Formula & Space group & Theory & Theoretical band gap [eV] \\
\hline
tetragonal Mn3Se4 & I-42m, no. 121 & DFT (r2SCAN) & 0.00 \\
trigonal NiBr4 & P-3m1, no. 164 & hybrid DFT (HSE06) & 1.44 \\
trigonal K2LiScF6 & P-3m1, no. 164 & r2SCAN0 & 10.34 \\
rhombohedral K2SiB6P & R-3m, no. 166 & r2SCAN+rVV10 & 2.58 \\